First-principles data

r2SCAN shifted to the HSE06 gap with spin–orbit coupling run on rhombohedral CsAtF2 in R-3m, rhombohedral finished: static refractive index n(0) = 1.61, clamped-ion dielectric permittivity ε(∞) = 2.59, n(589 nm) = 1.64, long-wavelength Δn = 0.119, birefringence Δn at 589 nm = 0.119, threshold energy for direct absorption of 1 per micrometer = 3.38 eV
r2SCAN+rVV10 shifted to the HSE06 gap run on triclinic C8H9N3O2S2 in P-1, triclinic finished: static refractive index n(0) = 1.88, clamped-ion dielectric permittivity ε(∞) = 3.53, n(589 nm) = 1.96, long-wavelength Δn = 0.540, birefringence Δn at 589 nm = 0.680, reciprocal dispersive power = 13
r2SCAN+U shifted to the HSE06 gap run on LiNbO3-type ScFeO3 in R3c, rhombohedral finished: static refractive index n(0) = 2.17, clamped-ion dielectric permittivity ε(∞) = 4.70, n(589 nm) = 2.25, long-wavelength Δn = 0.062, birefringence Δn at 589 nm = 0.069, reciprocal dispersive power = 19
r2SCAN shifted to the HSE06 gap run on tetragonal BeNaAsO4 in I-4, tetragonal finished: static refractive index n(0) = 1.61, clamped-ion dielectric permittivity ε(∞) = 2.59, n(589 nm) = 1.63, long-wavelength Δn = 0.010, birefringence Δn at 589 nm = 0.010, reciprocal dispersive power = 62
r2SCAN shifted to the HSE06 gap run on triclinic PtRb4Si2O7 in P-1, triclinic finished: static refractive index n(0) = 1.65, clamped-ion dielectric permittivity ε(∞) = 2.72, n(589 nm) = 1.67, long-wavelength Δn = 0.095, birefringence Δn at 589 nm = 0.104, reciprocal dispersive power = 44
r2SCAN+U shifted to the HSE06 gap run on triclinic VZnP2O7 in P-1, triclinic finished: static refractive index n(0) = 1.72, clamped-ion dielectric permittivity ε(∞) = 2.96, n(589 nm) = 1.74, long-wavelength Δn = 0.043, birefringence Δn at 589 nm = 0.047, reciprocal dispersive power = 57
r2SCAN+U shifted to the HSE06 gap run on Mn2P3O10 in P-1 finished: static refractive index n(0) = 1.64, clamped-ion dielectric permittivity ε(∞) = 2.68, n(589 nm) = 1.73, long-wavelength Δn = 0.198, birefringence Δn at 589 nm = 0.339, threshold energy for direct absorption of 1 per micrometer = 2.61 eV
r2SCAN+U+rVV10 shifted to the HSE06 gap run on triclinic CrAg2CsCl8 in P-1, triclinic finished: static refractive index n(0) = 2.15, clamped-ion dielectric permittivity ε(∞) = 4.62, n(589 nm) = 1.79, long-wavelength Δn = 0.661, birefringence Δn at 589 nm = 1.079, threshold energy for direct absorption of 1 per micrometer = 1.45 eV